Q: What does DFT (r2SCAN) give for substitutional Bi paired with substitutional C (Bi_Si–C_Si) in diamond cubic silicon (Fd-3m, cubic) (lowest formation energy configuration for each q)?
A: The relaxation volume for q = +1, EF at the VBM is -6.9 Å3, the relaxation volume (charge state +1, electron reservoir at the CBM) is -9.7 Å3, the dE_f/dε_∥ ((001) biaxial strain, tension positive, charge state +1, EF = E_VBM) is 53 meV/%, the strain sensitivity of the defect formation energy under [110] uniaxial tensile stress, signed minimum over orientations (q = +1, Fermi level at VBM) is 15 meV/% and the strain coefficient of the formation energy (tension positive) for uniaxial loading along [110] with free lateral relaxation, most positive over orientations, charge +1, Fermi level at EV is 35 meV/%.

Q: What does r2SCAN+rVV10 give for antipolar orthorhombic (Pbca) ZrO2 with Se on 1.56% of the anion sites (unstrained Zr32O63Se supercell)?
A: The ECN of Zr is 6.7, the mean interatomic distance from Zr to its bonded neighbors is 2.155 Å, the ECN of O is 3.4, the mean interatomic distance from O to its bonded neighbors is 2.151 Å, the ECN of Se is 3.6 and the mean interatomic distance from Se to its bonded neighbors is 2.548 Å.

Q: What does hybrid DFT (HSE06) give for interstitial C near the interface of nitrided SiO2 on the polar faces of 4H-SiC (0.6 Å into the amorphous SiO2 from interface 2, the C face, (000-1), of 4H-SiC against nitrided SiO2, bonded to 1 C + 1 O at charge +2, bonded to 1 C + 1 O + 1 Si at charge -2) (remark: one site in one model)?
A: The M_tot (spin) for charge state 0 is 0.00 μ_B, the shortest bond distance from the C atom, to a neighbouring O, charge state 0 is 1.220 Å and the IAO partial charge on C (charge state 0) is 0.05 e.

Q: What does PBEsol on HSE06 geometries give for a Be-for-Al substitution (Be_Al) in corundum (alumina) (charge +2, spin 3/2, about C3 symmetry, nucleus: Be with 3 O at 1.58 Å, part of the defect, 2.84 Å from the atom with the most spin)?
A: The A_iso(⁹Be) is 0.24 MHz, the ⁹Be anisotropic hyperfine parameter b (A∥ = a + 2b) is -0.13 MHz, the ⁹Be quadrupole coupling constant is 2.08 MHz and the Voronoi spin population of the atom is -0.003 electrons.

Task: estimate the LAK on r2SCAN geometries result for an O atom (bonded to 2 Ga and 1 Zn; 2.77 Å from the defect) at an O vacancy holding two H (charge 0; as two H on metals; the missing O was bonded to 1 In, 1 Ga and 1 Zn; nearest metals Zn at 1.8 Å, Ga at 2.1 Å, In at 2.6 Å, Ga at 3.1 Å and Ga at 3.2 Å) in amorphous In-Ga-Zn-O (In:Ga:Zn = 1:2:1) (remark: such values missed their lab check; a learned potential made the glass).
Answer: C_Q(¹⁷O) 4.87 MHz

Q: What does DFT-PBEsol give for the band of the rock of CH3 bonded to N (the higher in wavenumber of 2 such; one mode per cell) at the reacting site after the step SiMe3(NMe2) → SiMe3* + NMe2* on adsorbate-free monoclinic HfO2(-111) (supercell cross-section 1.3 nm²) (remark: such values missed their lab check in r2SCAN+rVV10; the product may have lower forms)?
A: The harmonic frequency is 1156 cm-1.

Task: estimate the DD-r2SCAN result for a Ge-for-Y substitution paired with an O vacancy defect (Ge_Y–Vac_O) in cubic yttrium oxide (lowest formation energy configuration for each q) (remark: not checked against measurements).
Answer: lowest eigenvalue of the elastic dipole tensor in charge state +3, with the Fermi level at the VBM (positive for lattice expansion) -11.5 eV, elastic dipole P_mid (intermediate eigenvalue, positive for outward expansion of the crystal), charge +3, EF = VBM -7.3 eV and maximum principal elastic dipole, charge +3, EF − E_VBM = 0 (positive for expansion) -3.1 eV

Task: estimate the DFT (r2SCAN) result for a Ga atom (neighbours O at 1.84, 1.86, 1.86 and 1.86 Å; nearest metal Ga at 2.75 Å; 4.21 Å from the defect) at an O vacancy with one H 2.3 Å away (charge 0; as H on metal; the missing O was bonded to 3 Ga; the metals nearest to the vacant site are Ga at 1.6 Å, Ga at 1.7 Å, Ga at 1.9 Å, Zn at 3.2 Å and Ga at 3.3 Å) in amorphous Ga-Zn mixed oxide with a molar Ga-to-Zn ratio of 5:1 (remark: not checked against measurements; a learned potential made the glass; this method's Ga and In couplings were 30 to 70% too small in two measured radicals; the isotropic part lacks core polarization; this form is never the stable one in HSE06).
Answer: ⁶⁹Ga Fermi-contact hyperfine constant 71.6 MHz, smallest-magnitude principal component of the ⁶⁹Ga HFC tensor 69.3 MHz, ⁶⁹Ga HFC tensor principal value of intermediate magnitude 69.5 MHz and ⁶⁹Ga hyperfine principal value (largest in magnitude) 75.8 MHz

Task: estimate the rev-vdW-DF2 result for cyclo[C(CH2)CCCHCH] on the Al-terminated (110) surface of D0₂₃ ZrAl3.
Answer: net adsorbate charge (Bader partitioning of the electron density) -2.77 e, work function change upon adsorption at one adsorbate per 1.47 nm² 0.00 eV and largest harmonic frequency of the adsorbed species 3104 cm-1

Task: estimate the PBE0-D3(BJ)//ωB97X-D3(BJ) result for the gas-phase adduct of Mo(NH2)3Cl2 with NH3 preceding protonolysis to Mo(NH2)4Cl and HCl (S = 1/2) (remark: not checked against measurements).
Answer: enthalpy minus the summed enthalpies of the isolated reactants, all at 298 K -47.7 kJ mol⁻¹

Task: estimate the ωB97X-D3(BJ) result for the transition state of the gas-phase abstraction Si(CH3)3(N(CH3)2) + O → Si(CH3)3(N(CH2)(CH3)) + OH (triplet pathway).
Answer: bond-breaking C···H distance 1.13 Å, C-H Mayer bond order (breaking bond) 0.89, incipient O–H bond distance 1.81 Å and BO_Mayer(O–H) of the forming bond 0.09

Q: What does one-shot HSE06 on r2SCAN+rVV10 orbitals and geometries give for the 6-cation-layer rutile (P42/mnm) GeO2(101) slab in vacuum (p(2×1), both faces with 1 O replaced by 2 Cl apiece, per 46 Å² cell) (remark: not checked against measurements; the k-mesh can miss a band edge)?
A: The electron affinity (EA) from the bulk conduction band minimum, higher-vacuum-level face is 5.55 eV and the electron affinity (EA) based on the bulk conduction band edge, on the side where the vacuum level is lower is 5.50 eV.

Q: What does rev-vdW-DF2 give for CH2N adsorbed on Si-terminated Mo3Si(110) precovered with 17.7 Si per nm² (1.35 nm² cell) (remark: the surface itself rearranges; the layer rearranges into a higher form than its reference, and a lower one may exist; the search may have missed a lower arrangement of the layer)?
A: The net adsorbate charge (Bader partitioning of the electron density) is -2.07 e, the work function change upon adsorption, ΔΦ is -0.20 eV and the largest harmonic frequency of the adsorbed species is 2954 cm-1.

Task: estimate the DFT (r2SCAN) result for interstitial Sn in amorphous Mo2C (relaxed from the largest voids, site-averaged) (remark: not checked against measurements; a learned potential made the glass).
Answer: formation energy in the Sn-rich limit (bulk Sn reference) 2.20 eV

Task: estimate the DLPNO-CCSD(T)/CBS//B3LYP-D4 plus ωB97M-V/SMD solvation result for the aqueous cleavage of the Ge-Si bond of GeH2F-SiH3 (a cluster model of SiGe) by F⁻ (3 further explicit waters, etchant at 1 mol/L, an alternative to the lowest path found, associative path) (remark: this method missed its lab check; rough, as a constrained structure stands in for a saddle; ωB97M-V's barriers for Ge and SiGe are far above those from measured etch rates).
Answer: maximum Gibbs energy rise from the reactants or any minimum to a later transition state at 25 °C 159.1 kJ mol⁻¹

Q: What does LAK with a full core hole on r2SCAN geometries give for an O atom (of a hydroxyl; neighbours Ga at 1.91 Å (which has 4 O), Ga at 1.97 Å (5 O); H at 0.999 Å; 1.0 Å from the defect) at interstitial H (charge +1; as a hydroxyl; nearest metals Ga at 2.3 Å, Ga at 2.4 Å, Ga at 2.5 Å, In at 3.1 Å and In at 3.2 Å) in amorphous In-Ga mixed oxide with a molar In-to-Ga ratio of 1:5 (remark: such values missed their lab check; a learned potential made the glass)?
A: The ΔE_onset (O K-edge XAS, relative to the same atom without the defect) is 2.07 eV and the O K-edge XAS centroid shift vs. the same atom in the defect-free structure is 1.23 eV.